DFT results

formula & space group & system & functional & remark & result \\
\hline
La$_{3}$GeS$_{2}$ & Immm, orthorhombic & - & DFT-PBEsol & - & min. optical phonon freq. at Γ (imag. as negative) 95.13 cm-1 \\
stannite Cu$_{2}$HgSnS$_{4}$ & - & cadmium at the copper position, 25% Cd-doped & DFT-r2SCAN & - & calculated HOMO-LUMO gap 0.000 eV \\
CaMgCu & P31m, trigonal & neutral copper vacancy defect (next to 6 Ca and 3 Mg), supercell size: 27 atoms, reference: pure elements & DFT (LDA) & doubtful: it includes the strain energy of another functional's geometry & defect formation enthalpy ΔH$_{f}$ 0.32 eV \\
Mg$_{8}$Bi(100) surface & I4/mmm, tetragonal & 9.7 Å thick & MS-PBEl & - & electron work function 3.46 eV \\